Computed values

compound & space group & system & functional & remark & result \\
\hline
orthorhombic P$_2$Se$_5$ & Fdd2 & - & r²SCAN & - & mean electron effective mass 0.57 electron masses \\
rhombohedral PbSnTe$_2$ & R3m & uniaxially strained by -2.4% along [1$\bar{1}$00] & optB88-vdW & - & volume 34.8 Å³ per atom \\
tetragonal CuMoNi$_2$ & P4/mmm & in the MoPt$_2$Cu lattice & HSE06 & doubtful & mean Fermi velocity 5.518 10⁵ m/s \\
hexagonal BaGaPt & P6$_3$/mmc & in the SrPtGa lattice & r²SCAN & - & mean distance to the nearest neighbour 2.781 Å; mean distance from the Ba site to its 12 nearest neighbours 3.353 Å \\
tetragonal Cd$_2$N$_4$SiSn & I$\bar{4}$ & - & r²SCAN & - & hole mass (harmonic mean over directions) 1.019 m_e; shear modulus (Hill average) 68.25 GPa; Young's modulus (Hill average) 179.1 GPa; elastic constant C11 230.1 GPa; elastic constant C12 121.3 GPa \\
orthorhombic IrMgZn & Amm2 & - & PBEsol & - & formation energy -0.28 eV per atom \\
CsCaP & P4/nmm & +1% biaxial strain in the (001) plane, other dimensions held & r²SCAN & - & static dielectric constant 12.0 \\
monoclinic HLiSn & P2$_1$/m & - & r²SCAN & - & formation energy -0.15 eV per atom \\
RbKAlF₅ & No. 47 & - & PBEsol & - & elastic Debye temperature 294.2 K \\
hexagonal C$_2$Mo$_4$SiZn & P$\bar{6}$m2 & in the Mo$_4$ZnGaC$_2$ lattice & PBEsol & - & calculated band gap 0.00 eV \\
tetragonal AuHfPdPt & I$\bar{4}$m2 & - & r2SCAN+rVV10 & - & density of states within about 0.2 eV of the Fermi level 0.272 states/eV per atom; mean Fermi velocity 6.967 10⁵ m/s \\
Al5P4Sb & R3m & - & PBEsol & - & density of states within about 0.2 eV of the Fermi level 0.060 states/eV per atom; shear modulus (Hill average) 37.58 GPa; Young's modulus (Hill average) 96.84 GPa; elastic constant C11 129.6 GPa; elastic constant C12 51.34 GPa; elastic constant C13 43.45 GPa \\